formula	space group	case	method	remark	result
a-In-Ga-O (cation ratio In:Ga = 2:1)	-	In atom (with a share of the trapped electrons; neighbours O at 2.09, 2.14, 2.17 and 2.37 Å; nearest metal Ga at 2.91 Å; 1.74 Å from the defect) at an O vacancy (charge 0; the missing O was bonded to 1 In and 2 Ga; nearest metals In at 1.7 Å, Ga at 1.8 Å, Ga at 2.5 Å, Ga at 3.3 Å and In at 3.4 Å)	HSE06 ΔSCF on r2SCAN geometries	not checked against measurements; a learned potential made the glass; includes a lasting rearrangement of the glass	XPS chemical shift ΔEb of the In 3d level relative to its mean in the defect-free film -0.25 eV
a-InGaZnO4 model prepared by cooling at 3 K/ps	-	O atom (bonded to 1 In, 1 Ga and 1 Zn; 3.66 Å from the defect) at an O vacancy holding one H (charge -1; as H on metal; the missing O was bonded to 2 Ga and 1 Zn; nearest metals Zn at 1.4 Å, Ga at 1.4 Å, Ga at 2.0 Å, Zn at 3.4 Å and Zn at 3.7 Å)	HSE06 on r2SCAN geometries	such values missed their lab check; a learned potential made the glass; it may ionize in a larger cell; metals trap two of the electrons, and in HSE06 such forms are almost never as stable as charge +1	oxygen-17 quadrupolar coupling C_Q 4.75 MHz
reaction BCl2(PH3)⁺(g) → BCl2⁺(g) + PH3(g)	-	-	ωB97M-V//ωB97X-D3(BJ)	not checked against measurements	D(0 K) 1.95 eV
HF-mediated Si–N bond cleavage in the Si(OH)2F-NHSiH3 cluster model of SiN_x in water	-	extra explicit waters: 3, etchant: 1 M, mechanism: associative	ωB97M-V/C-PCM//B3LYP-D4	this method missed its lab check; the change with temperature is unreliable; ωB97M-V's Si-N barriers are far below those from measured etch rates	log10 k (Eyring, per bond, k in s⁻¹, 80 °C, 1 M etchant) 3.6
the reaction SiHCl2* → SiHCl* + Cl* on Si-terminated CoSi2(111)	-	-	harmonic transition-state theory on r2SCAN+rVV10//rev-vdW-DF2	the same calculation in rev-vdW-DF2 missed its lab check on barriers	lg(k_fwd/s⁻¹) at 200 °C 10.8; lg(k_fwd/s⁻¹) at 300 °C 11.2; lg(k_fwd/s⁻¹) at 400 °C 11.4; log10 kb (s⁻¹ per site, unit coverages) at 300 °C 9.2
tetragonal Si2W	#139	magnesium atom occupying a silicon lattice site (Mg_Si)	r2SCAN	not checked against measurements; may not be converged with the cell's size	solution energy of Mg relative to bulk Mg and bulk Si 1.17 eV
bimolecular gas-phase exchange SiBr4 + BH3 → SiHBr3 + BH2Br	-	-	transition-state theory with Eckart tunneling on CCSD(T)//ωB97X-D3(BJ)	not checked against measurements; its basis overbinds saddles with such heavy atoms, so the barrier is probably too low	log10(k∞/cm³ molecule⁻¹ s⁻¹) at 100 °C -22.1; log10(k∞/cm³ molecule⁻¹ s⁻¹) at 200 °C -20.2; log10(k∞/cm³ molecule⁻¹ s⁻¹) at 300 °C -18.9; log10(k∞/cm³ molecule⁻¹ s⁻¹) at 400 °C -17.9
otherwise hydrogen-terminated Si(110) surface	-	reaction Br* + H* → HBr(g) (recombinative desorption) at two bonded surface atoms (Si-Br and Ge-H), 1.25 nm² surface cell	RPBE//r2SCAN+rVV10	not checked against measurements	ΔE_rxn (separated products) 1.94 eV; pre-desorption reaction energy (to adsorbed products) 2.08 eV; energy required to desorb the gaseous product -0.14 eV